Simulation summary

crystal; symmetry; system; functional; calculated smallest direct gap [eV]
monoclinic SrPbSCl₂; P2/m, #10; on the lattice of SrCaSCl2; r2SCAN+rVV10; 2.647